Simulation summary

With PBEsol on HSE06 geometries, we obtain for platinum incorporated on the hafnium sublattice in ordered Hf0.5Zr0.5O2 [Pc] (polar orthorhombic phase, Hf and Zr in alternate (001) planes, charge +1, spin 1/2, about C1 symmetry, nucleus: Pt with 6 O at 1.92 to 2.06 Å, part of the defect, 1.92 Å from the atom with the most spin) a net spin on the atom (in its Voronoi cell) of 0.328 electrons.
Calculations on Ba on Hf's site next to interstitial Cu in monoclinic HfO2 [P21/c] (charge 0, spin 1/2, about C1 symmetry, nucleus: Ba with 7 O at 2.35 to 2.62 Å, part of the defect, 3.13 Å from the atom with the most spin) with PBEsol on HSE06 geometries yield a net spin on the atom (in its Voronoi cell) of -0.001 electrons.
Calculations on a complex of magnesium incorporated on the silicon sublattice and an interstitial fluorine atom in 4H-carborundum (4H polytype, charge +1, spin 1, on the quasi-cubic site of Si, about Cs symmetry, nucleus: F with 1 C at 1.45 Å and 1 Mg at 1.78 Å, part of the defect, 2.53 Å from the atom with the most spin) with DFT-HSE06 yield a net spin on the atom (in its Voronoi cell) of 0.038 electrons, a net s spin on the atom (in its PAW sphere) of 0.001 electrons and a net p spin on the atom (in its PAW sphere) of 0.027 electrons.
Calculations on Co on Si's site in zinc-blende SiGe [F-43m] (an ordered alloy, charge -1, spin 1, about Cs symmetry, nucleus: Ge with 3 Si at 2.39 to 2.41 Å and 1 Co at 2.41 Å, 2.41 Å from the atom with the most spin) with DD-PBE0 on HSE06 geometries yield a net spin on the atom (in its Voronoi cell) of -0.081 electrons.
With DFT-HSE06, we obtain for a complex of fluorine incorporated on the oxygen sublattice and nitrogen incorporated on the oxygen sublattice in m-zirconium oxide (charge -1, spin 1/2, on the O site with 4 Zr at a mean 2.21 Å and the O site with 3 Zr at a mean 2.09 Å, about C1 symmetry, nucleus: Zr with 7 O at 2.08 to 2.26 Å, 3.24 Å from the atom with the most spin) a net spin on the atom (in its Voronoi cell) of 0.178 electrons, a net s spin on the atom (in its PAW sphere) of 0.014 electrons, a net p spin on the atom (in its PAW sphere) of 0.001 electrons, a net d spin on the atom (in its PAW sphere) of 0.124 electrons and a net f spin on the atom (in its PAW sphere) of 0.001 electrons.
Calculations on a complex of a substitutional platinum atom and a substitutional zinc atom in diamond cubic elemental silicon [Fd-3m] (charge -1, spin 1/2, about Cs symmetry, nucleus: Si with 1 Pt at 2.34 Å and 3 Si at 2.35 to 2.36 Å, 2.34 Å from the atom with the most spin) with r²SCAN on HSE06 geometries (remark: sensitive to the k-mesh) yield a net spin on the atom (in its Voronoi cell) of 0.182 electrons.